We ran r2SCAN+rVV10 on the etch step (*N)2SiCl2 + HF(g) → (*N)SiCl2F + *NH (HF breaking the Si-N back bond; once the site has reacted with 1 HCl; the site also has a dative bond to *NH2) on (0001) face of beta-Si3N4 bearing 6.0 chlorine atoms and 6.0 NH groups per square nanometer (1.50 nm² cell) (remark: includes the relief of any strain from the step before; other bonds change too; charges from the smooth valence density) and found that its total QTAIM charge of the gas-derived atoms with the reaction products adsorbed is -0.38 e. When the reaction AlMe2(OiPr) → AlMe(OiPr)* + Me* (dissociative adsorption) on m-HfO2(-111) surface, adsorbate-free (1.31 nm² cell) is calculated with r2SCAN+rVV10 (remark: charges from the smooth valence density), the total Bader charge of the atoms that came from the gas, at the transition state is 0.25 e and the combined Bader charge of the gas-phase-derived atoms in the adsorbed product state is 0.32 e. We ran r2SCAN+rVV10 on the reaction Ti(NMe2)4 → Ti(NMe2)3* + NMe2* (dissociative adsorption) on bare monoclinic ZrO2(-111) (1.33 nm² cell) (remark: charges from the smooth valence density) and found that its total Bader charge of the atoms that came from the gas, at the transition state is 0.03 e and its combined Bader charge of the gas-phase-derived atoms in the adsorbed product state is 0.06 e. When the etch step (*O)3SiF + CF4(g) → (*O)2SiF2 + *OCF3 (CF4 breaking the Si-O back bond) on SiO2 (amorphous, OH surface density 4.1/nm²) (at the Si that starts bonded to F at 1.58, O at 1.60, O at 1.61 and O at 1.63 Å, whose 1.63 Å bond breaks, 1.45 nm² cell) is calculated with r2SCAN+rVV10 (remark: one patch of a glass that a learned potential made; one site of one small amorphous model; the reference surface relaxed to a lower form; the surface is metastable, as it has a lower form; charges from the smooth valence density), the total Bader charge of the gas-derived atoms at the transition state is 0.01 e and the total QTAIM charge of the gas-derived atoms with the reaction products adsorbed is -0.29 e.